formula & symmetry & case & theory & remark & result \\
\hline
Al4AsSb3 & P-4m2 & +2% uniaxial strain along [100], other dimensions held & RS-DDH & - & computed smallest direct gap 1.278 eV \\
ZrCu3S4 & P-43m & - & HSE12s+SOC & - & computed energy band gap 0.00 eV \\
NaBTiO4 & I-4 & - & PBEsol & without LO-TO splitting & maximum zone-center phonon frequency (no LO-TO splitting) 963 cm⁻¹ \\
Li3TaSe2Te2 & Cmm2 & - & r²SCAN & - & lowest zone-centre optic mode frequency (negative when imaginary) 40.80 cm⁻¹ \\